{"formula": "MnRh2Al3", "sg": "P4/mmm", "case": "(110)-plane biaxial strain: +3%, cell clamped out of plane", "xc": "r2SCAN", "net spin moment [Bohr magnetons per atom]": 0.48}
{"formula": "Fe5Al3", "sg": "Im-3m", "xc": "PBEsol+SOC", "net spin moment [Bohr magnetons per atom]": 0.90}
{"formula": "FeCo4Pd", "sg": "P2/m", "xc": "PBEsol+SOC", "net spin moment [Bohr magnetons per atom]": 1.63}
{"formula": "Re3Se4Te2", "sg": "P-3m1", "xc": "N12-SX", "net spin moment [Bohr magnetons per atom]": 0.33}
{"formula": "MnGa2S4", "sg": "I-4", "case": "biaxial ε∥ = +1.5%, (001) plane", "xc": "r²SCAN+rVV10", "net spin moment [Bohr magnetons per atom]": 0.71}
{"formula": "1T-MnSe2", "sg": "P-3m1", "case": "biaxial ε∥ = +0.75%, (0001) plane", "experimental value": "MnSe2 (P-3m1): saturation moment per atom = 1.3 μB (monolayer, film, approximate, MBE-grown on GaSe-seeded GaAs)", "xc": "r²SCAN+rVV10+SOC", "net spin moment [Bohr magnetons per atom]": 1.02}
{"formula": "AuNiO2", "sg": "P63/mmc", "xc": "PBEsol+SOC", "net spin moment [Bohr magnetons per atom]": 0.22}
{"formula": "CrMoSi3C5", "sg": "R3m", "xc": "PBEsol", "net spin moment [Bohr magnetons per atom]": 0.20}